Relaxed structures from a DFT study of CH2NH2 adsorbed on Al-terminated Ni2Al3(10-11)

They can include metastable forms and reference structures, such as a clean host or a free molecule. Learned potentials proposed many of the starting structures, and made any amorphous part.

A slab (Al60CH4NNi30), relaxed in rev-vdW-DF2 with the first 50 atoms held:
96
Lattice="11.7163 0 0 -5.5533 10.3166 0 0 0 25" pbc="T T F"
Al 5.361 1.13 6
Al 1.908 3.193 6
Al -1.546 5.256 6
Al 6.716 7.32 6
Al 3.262 9.383 6
Al 2.685 0.572 6.107
Al 8.154 1.882 6.054
Al -0.769 2.635 6.107
Al 4.7 3.946 6.054
Al 7.493 4.698 6.107
Al 1.246 6.009 6.054
Al 4.039 6.762 6.107
Al -2.208 8.072 6.054
Al 0.585 8.825 6.107
Al 6.055 10.136 6.054
Ni 9.837 0.777 7.418
Ni 6.383 2.841 7.418
Ni 2.929 4.904 7.418
Ni -0.524 6.967 7.418
Ni -3.978 9.031 7.418
Ni 7.162 0.221 7.528
Ni 3.708 2.284 7.528
Ni 0.254 4.348 7.528
Ni -3.2 6.411 7.528
Ni 5.063 8.474 7.528
Al 2.598 0.427 8.839
Al -0.856 2.49 8.839
Al 7.407 4.553 8.839
Al 3.953 6.617 8.839
Al 0.499 8.68 8.839
Al 5.391 1.179 8.892
Al 8.184 1.932 8.946
Al 1.937 3.243 8.892
Al 4.73 3.995 8.946
Al -1.517 5.306 8.892
Al 1.276 6.059 8.946
Al 6.746 7.369 8.892
Al -2.178 8.122 8.946
Al 3.292 9.433 8.892
Al 6.085 10.185 8.946
Ni 7.074 0.074 10.257
Ni 3.62 2.138 10.257
Ni 0.166 4.201 10.257
Ni -3.287 6.264 10.257
Ni 4.975 8.328 10.257
Ni 0.945 1.582 10.366
Ni 9.207 3.645 10.366
Ni 5.753 5.708 10.366
Ni 2.299 7.771 10.366
Ni -1.155 9.835 10.366
Al 8.116 1.801 11.633
Al 1.188 5.939 11.639
Al 6.022 10.056 11.63
Al 5.434 1.216 11.746
Al -0.836 2.505 11.715
Al 4.647 3.856 11.651
Al 7.431 4.588 11.724
Al 3.96 6.633 11.703
Al 6.762 7.419 11.744
Al -2.268 7.978 11.677
Al 0.504 8.697 11.713
Al 2.624 0.482 11.764
Al 1.949 3.3 11.76
Al -1.485 5.345 11.768
Al 3.321 9.471 11.773
Ni 0.84 1.379 13.247
Ni 6.43 2.923 13.245
Ni 9.094 3.457 13.205
Ni 5.646 5.517 13.193
Ni 2.19 7.579 13.208
Ni -3.911 9.086 13.222
Ni -1.283 9.667 13.185
Ni 9.892 0.864 13.271
Ni 2.979 4.996 13.265
Ni -0.499 7.065 13.297
Al 5.29 1.141 14.418
Al 7.96 1.578 14.391
Al -0.7 2.758 14.448
Al 1.959 3.135 14.447
Al 4.554 3.699 14.449
Al 1.038 5.678 14.389
Al 4.117 6.855 14.442
Al 6.79 7.258 14.417
Al 0.634 8.935 14.433
Al 5.88 9.786 14.357
Al 7.498 4.705 14.507
Al -1.639 5.295 14.462
Al 3.25 9.364 14.481
Al -2.307 7.938 14.613
Al 2.634 0.507 14.682
N -2.212 8.69 16.514
C -2.932 10.023 16.576
H -1.211 8.857 16.688
H -3.974 9.81 16.863
H -2.529 8.046 17.249
H 3.068 0.325 17.371

A slab (Al60CH4NNi30), relaxed in rev-vdW-DF2 with the first 50 atoms held:
96
Lattice="11.7163 0 0 -5.5533 10.3166 0 0 0 25" pbc="T T F"
Al 5.361 1.13 6
Al 1.908 3.193 6
Al -1.546 5.256 6
Al 6.716 7.32 6
Al 3.262 9.383 6
Al 2.685 0.572 6.107
Al 8.154 1.882 6.054
Al -0.769 2.635 6.107
Al 4.7 3.946 6.054
Al 7.493 4.698 6.107
Al 1.246 6.009 6.054
Al 4.039 6.762 6.107
Al -2.208 8.072 6.054
Al 0.585 8.825 6.107
Al 6.055 10.136 6.054
Ni 9.837 0.777 7.418
Ni 6.383 2.841 7.418
Ni 2.929 4.904 7.418
Ni -0.524 6.967 7.418
Ni -3.978 9.031 7.418
Ni 7.162 0.221 7.528
Ni 3.708 2.284 7.528
Ni 0.254 4.348 7.528
Ni -3.2 6.411 7.528
Ni 5.063 8.474 7.528
Al 2.598 0.427 8.839
Al -0.856 2.49 8.839
Al 7.407 4.553 8.839
Al 3.953 6.617 8.839
Al 0.499 8.68 8.839
Al 5.391 1.179 8.892
Al 8.184 1.932 8.946
Al 1.937 3.243 8.892
Al 4.73 3.995 8.946
Al -1.517 5.306 8.892
Al 1.276 6.059 8.946
Al 6.746 7.369 8.892
Al -2.178 8.122 8.946
Al 3.292 9.433 8.892
Al 6.085 10.185 8.946
Ni 7.074 0.074 10.257
Ni 3.62 2.138 10.257
Ni 0.166 4.201 10.257
Ni -3.287 6.264 10.257
Ni 4.975 8.328 10.257
Ni 0.945 1.582 10.366
Ni 9.207 3.645 10.366
Ni 5.753 5.708 10.366
Ni 2.299 7.771 10.366
Ni -1.155 9.835 10.366
Al 8.11 1.797 11.638
Al 4.649 3.86 11.648
Al 1.2 5.922 11.64
Al -2.265 7.995 11.619
Al 6.004 10.058 11.629
Al 2.61 0.453 11.713
Al 7.427 4.569 11.719
Al -1.502 5.362 11.749
Al 3.966 6.631 11.72
Al 0.514 8.706 11.693
Al 5.417 1.218 11.769
Al -0.831 2.541 11.762
Al 1.965 3.279 11.79
Al 6.763 7.404 11.764
Al 3.312 9.468 11.763
Ni 9.874 0.834 13.242
Ni 0.826 1.419 13.212
Ni 9.102 3.434 13.24
Ni 5.657 5.518 13.195
Ni -0.477 7.076 13.201
Ni 2.189 7.588 13.192
Ni -3.927 9.082 13.236
Ni -1.274 9.645 13.179
Ni 6.425 2.917 13.264
Ni 2.97 4.971 13.294
Al 7.958 1.566 14.4
Al 4.548 3.692 14.431
Al -1.487 5.205 14.434
Al 1.067 5.768 14.394
Al -2.372 7.751 14.384
Al 0.62 8.905 14.441
Al 5.899 9.838 14.374
Al 2.687 0.58 14.462
Al 5.298 1.12 14.478
Al 7.558 4.756 14.477
Al 4.072 6.802 14.477
Al 6.705 7.284 14.471
Al 3.26 9.343 14.465
Al -0.842 2.534 14.637
Al 1.901 3.154 14.572
N 1.233 3.122 16.533
C -0.136 2.47 16.555
H 0.02 1.411 16.819
H 1.132 4.106 16.812
H 1.878 2.682 17.203
H -0.751 2.923 17.348
